[LDA] brizziite (sodium antimonate), (0001) plane strained biaxially by +1%, remaining dimensions unchanged: effective mass of electrons = 0.37 m_0
[PBE] 2H-gallium phosphide, -0.5% equibiaxial strain in (0001): effective mass of electrons = 0.18 m_0; vs lab value: unstrained GaP (F-43m): electron mass = 0.34 m_e (300 K, optical)
[PBEsol] trigonal AlGaCu2O4 (P-3m1, trigonal), under uniaxial strain of -0.5% in the [11-20] direction: effective mass of electrons = 0.54 m_0
[r2SCAN+D3(BJ)-ATM] monoclinic AlIn2ScN4 (C2, monoclinic): effective mass of electrons = 0.23 m_0
[PBEsol] TiHf3S8, 2D sheet: effective mass of electrons = 0.50 m_0
[PBE] monoclinic Cu7AuO4 (C2/m, monoclinic): effective mass of electrons = 1.36 m_0
[LAK] cubic InK3Cl6 (Fm-3m, cubic): effective mass of electrons = 0.48 m_0
[PBEsol] Na5Cl4Br (I4/mmm): effective mass of electrons = 0.37 m_0
[PBEsol] trigonal Al3Ga2InN6 (P3m1, trigonal), sheared by +1.12% between the [1-100] and [0001] axes: effective mass of electrons = 0.25 m_0
[PBE] orthorhombic MgGeSb2 (Pna21, orthorhombic), -0.5% equibiaxial strain in (001): effective mass of electrons = 0.05 m_0
[LDA] rhombohedral Ge5SiN8 (R-3m, rhombohedral), under uniaxial strain of -3.6% in the [1-100] direction: effective mass of electrons = 0.35 m_0
[LDA] tetragonal SnCdTl2Te4 (I-42m, tetragonal), ε = +1.5% along [110], all other strain components zero (remark: doubtful): effective mass of electrons = 0.17 m_0